First-principles data

## Ni4SnSiO8 [F-43m]
r²SCAN+rVV10 results
net moment: 0.57 μB per atom

## Pt3PdTi2Zr2Si4 [Fmm2, No. 42]
PET-OMat-S (machine-learned potential) results
shear modulus (Hill average): 67.33 GPa
Young's modulus (Hill average): 175.4 GPa
highest zone-centre vibration of the computed cell: 335.9 cm⁻¹
energy of mixing from ZrTiPt2Si2 and ZrTiPd2Si2 in the P-4m2 structure: 1.861 meV/atom
Poisson's ratio (Hill average): 0.302
longitudinal speed of sound in a polycrystal: 5.353 km/s

## 4H-germanium, uniaxial [11-20] strain of -0.8%
DFT-HSE06 results
remark: without LO-TO splitting
top optical phonon: 305 cm⁻¹
observed: unstrained Ge (diamond type, Fd-3m): highest zone-centre phonon 301 cm⁻¹ (Raman scattering)

## Cs2PoI6 [I4/m]
DFT-PBEsol results
elastic constant C33: 12.32 GPa
elastic constant C44: 4.91 GPa
Poisson's ratio (Hill average): 0.350
longitudinal speed of sound in a polycrystal: 1.775 km/s
transverse speed of sound in a polycrystal: 0.852 km/s
elastic Debye temperature: 80.37 K

## Co3RuZr2 [R-3m, No. 166]
SCAN+rVV10 results
remark: doubtful: the cells may be in different spin or electronic states, so their differences needn't come from the stated change
energy of formation: -0.29 eV per atom

## InCoIrSc [F-43m, No. 216]
optB86b-vdW results
theoretical band gap: 0.00 eV

## V2S3 (vanadium(III) sulfide) [R-3c, No. 167], under 6 GPa
DFT (LDA) results
theoretical band gap: 0.00 eV

## HfNiSi4 [R-3m]
DFT-r2SCAN results
volume: 15.4 Å³ per atom

## GaHf2N [R3m, No. 160], under 7.5 GPa
DFT-PBEsol results
resistivity from phonons at 300 K (in the basal plane): 16.73 μΩ cm
resistivity from phonons at 300 K (along c): 30.93 μΩ cm
electron-phonon coupling constant λ: 0.321
electrons' mean free path at 300 K: 8.242 nm

## NiCaSi2 [R-3m, No. 166]
DFT-PBEsol results
resistivity at 300 K: 13.5 μΩ cm

## BaLuO6I [P312]
DFT-PBEsol results
remark: doubtful: two programs disagree under PBEsol
hole mass (harmonic mean over directions): 4.817 m_e

## AgScSe2 [R3m, No. 160]
DFT-HSE06 results
theoretical smallest direct gap: 2.446 eV

## MgYIr2Ga2 [P-3m1]
DFT-PBEsol results
resistivity times mean free path, ρλ (in the basal plane): 16.78 10⁻¹⁶ Ω m²
resistivity times mean free path, ρλ (along c): 36.72 10⁻¹⁶ Ω m²
Poisson's ratio (Hill average): 0.288
longitudinal speed of sound in a polycrystal: 4.379 km/s
transverse speed of sound in a polycrystal: 2.388 km/s
elastic Debye temperature: 307.1 K

## CsRb2InBr4 [P2/m]
DFT-HSE06 results
volume: 43.0 Å³ per atom

## ordered Mg0.5Cd0.25Zn0.25O [R-3m, No. 166], under 15 GPa
DFT (LDA) results
volume: 9.3 Å³ per atom

## Ba2NF [R-3m, No. 166], +0.8% (0001) biaxial strain
DFT-HSE06 results
theoretical band gap: 1.86 eV

## HgCd2SSe2 [Cmc2_1, No. 36]
DFT-r2SCAN results
remark: doubtful
static permittivity: 12.8

## Co4CuFeSc2C2 [I4/mmm, No. 139]
WC results
volume: 11.0 Å³ per atom

## MoOBr2I2 [C2/m], -0.75% biaxial strain in the (001) plane
r²SCAN+rVV10 results
remark: without LO-TO splitting
top optical phonon: 486 cm⁻¹

## ordered Cd0.2Zn0.8Se0.8Te0.2 [Imm2, No. 44], under 2 GPa
MACE-MPA-0+D3(BJ) (machine-learned potential) results
volume: 24.2 Å³ per atom

## Pd2HfMg [Fm-3m, No. 225], +3% (111) biaxial strain
DFT-HSE06 results
remark: without LO-TO splitting
top optical phonon: 277 cm⁻¹

## MnPt2Ga [Fm-3m]
HSEsol results
net moment: 1.13 μB per atom

## Ga2Sr3O6 [I4/mmm, No. 139]
DFT-PBEsol results
static permittivity: 17.4

## CaAl2Ge2O8 [P-3]
SCAN results
remark: doubtful: it includes the strain energy of another functional's geometry
energy of formation: -2.70 eV per atom

## AgLa2Si [Fm-3m, No. 225]
DFT-PBEsol results
density of states within about 0.2 eV of the Fermi level: 0.939 states/eV per atom
mean Fermi velocity: 2.581 10⁵ m/s
shear modulus (Hill average): 19.95 GPa
Young's modulus (Hill average): 54.23 GPa
elastic constant C11: 80.93 GPa
elastic constant C12: 55.88 GPa

## SrCaAlNbO6 [F-43m]
DFT-PBEsol results
elastic Debye temperature: 685.5 K

## Cd5MgTe6 [R3, No. 146]
LAK results
theoretical band gap: 1.65 eV

## CuAu2 [I4/mmm, No. 139]
optB88-vdW results
remark: doubtful: it relaxed to a cell whose proportions differ from the given one's by over 8%
volume: 16.3 Å³ per atom

## Cd3Zr2 [P4/nmm, No. 129]
DFT-r2SCAN results
theoretical band gap: 0.00 eV

## PtNa2IBr5 [P1, No. 1]
rVV10 results
energy of formation: -1.12 eV per atom

## GaScO3 [R-3c, No. 167]
HISS results
theoretical smallest direct gap: 6.650 eV
hole mass (harmonic mean over directions): 1.197 m_e

## CdHgC4N4Se3S [P1]
DFT-PBEsol results
mean electronic relative permittivity: 3.603
long-wavelength refractive index (mean over directions): 1.898